Q: What does r2SCAN give for Si diffusion along the Σ9 (114)[1-10] symmetric tilt grain boundary in bcc Mo (remark: this method missed its lab check)?
A: The migration barrier of the pair of substitutional Si and a vacancy on Mo sites (along [1-10]) is 1.33 eV, the migration barrier of the pair of substitutional Si and a vacancy on Mo sites (along [22-1]) is 2.46 eV and the migration barrier of the Si interstitial or interstitialcy (along [1-10]) is 1.17 eV.